DFT results

Compound	Symmetry	Method	Result
indium fluoride	Cmcm, No. 63	r2SCAN + spin-orbit coupling	valence-band spin splitting Δ<sub>v</sub> 0.00 meV; valence-band spin-splitting strength α<sub>v</sub> 0.00 eV Å; energy separation of the spin-split conduction bands 0.00 meV; conduction-band spin-splitting coefficient α 0.00 eV Å
AgGaSnS<sub>4</sub>	I-4, No. 82	r2SCAN + spin-orbit coupling	valence-band spin splitting Δ<sub>v</sub> 17 meV; energy separation of the spin-split conduction bands 0.00 meV